First-principles data

- NiAs-type CrSb in #194: LDA (remark: doubtful) Fermi velocity averaged over the Fermi surface 3.535 10⁵ m/s
- AuAlO$_2$ in #156: PBE+D3(BJ) Fermi velocity averaged over the Fermi surface 1.475 10⁵ m/s
- Ag$_2$CuSn in #156, at a pressure of 10 GPa: WC (remark: doubtful) Fermi velocity averaged over the Fermi surface 9.947 10⁵ m/s
- ZrN in #194, under biaxial strain of +3% in the (0001) plane, other dimensions fixed: r2SCAN (remark: doubtful) Fermi velocity averaged over the Fermi surface 4.471 10⁵ m/s
- MoSiC$_2$ in #156, +2% equibiaxial strain in (10$\bar{1}$0): r2SCAN Fermi velocity averaged over the Fermi surface 3.638 10⁵ m/s, strain energy 12.92 meV/atom, direction-averaged in-plane stress σ$_{ip}$ (positive for tension) 8.640 GPa
- Au$_3$Bi in #225: PBEsol Fermi velocity averaged over the Fermi surface 10.59 10⁵ m/s
- AgInSSe in #156, lattice fixed to that of AuInSSe: PBE+D3(BJ) Fermi velocity averaged over the Fermi surface 2.759 10⁵ m/s
- YGa$_3$ in #221: LDA (remark: doubtful) Fermi velocity averaged over the Fermi surface 7.993 10⁵ m/s
- TiTaRu$_2$ in #225: PBE Fermi velocity averaged over the Fermi surface 3.420 10⁵ m/s
- InAuSb2 in P3m1, on the lattice of InGaSb2: PBE (remark: doubtful) Fermi velocity averaged over the Fermi surface 4.182 10⁵ m/s
- ordered Al$_{0.5}$In$_{0.5}$ in #187: r2SCAN (remark: doubtful) Fermi velocity averaged over the Fermi surface 16.85 10⁵ m/s
- Zn in #69: optB88-vdW (remark: doubtful) Fermi velocity averaged over the Fermi surface 15.04 10⁵ m/s
- CuIn in #221: PBE (remark: doubtful) Fermi velocity averaged over the Fermi surface 11.63 10⁵ m/s
- L10 NiCu in P4/mmm, -2.4% biaxial strain in the (001) plane, other dimensions held: PBEsol Fermi velocity averaged over the Fermi surface 3.190 10⁵ m/s, strain energy 17.91 meV/atom, direction-averaged in-plane stress σ$_{ip}$ (positive for tension) -11.62 GPa
- 4H-Ag, [0001]–[11$\bar{2}$0] shear strain: +4.5%: r2SCAN Fermi velocity averaged over the Fermi surface 13.76 10⁵ m/s, strain energy 2.155 meV/atom, shear stress 0.944 GPa
- PbTaGe2 in Pmm2: AM05 Fermi velocity averaged over the Fermi surface 3.384 10⁵ m/s
- TiVMnFe in #99: PBE Fermi velocity averaged over the Fermi surface 3.663 10⁵ m/s
- MnFeSe2 in P-3m1, -0.8% uniaxial strain along [0001]: optB88-vdW Fermi velocity averaged over the Fermi surface 2.774 10⁵ m/s, maximum site-projected spin moment 3.773 μ_B
- AuGaSSe in #8, -1% equibiaxial strain in (001): PBE+D3(BJ) Fermi velocity averaged over the Fermi surface 3.024 10⁵ m/s, strain energy 1.738 meV/atom, direction-averaged in-plane stress σ$_{ip}$ (positive for tension) -1.257 GPa
- AgAlNCl in #160: PBE+D3(BJ) (remark: doubtful) Fermi velocity averaged over the Fermi surface 2.321 10⁵ m/s
- alpha-Zr in #194: PBEsol (remark: doubtful) Fermi velocity averaged over the Fermi surface 3.083 10⁵ m/s
- ScBN$_2$ in #187: PW91 Fermi velocity averaged over the Fermi surface 2.049 10⁵ m/s
- NiAl$_2$ in #164, -2.4% [0001] uniaxial strain, lateral dimensions fixed: PW91 (remark: doubtful) Fermi velocity averaged over the Fermi surface 5.968 10⁵ m/s
- AgSb$_3$ in #221, lattice fixed to that of AgBi$_3$: LDA (remark: doubtful) Fermi velocity averaged over the Fermi surface 5.567 10⁵ m/s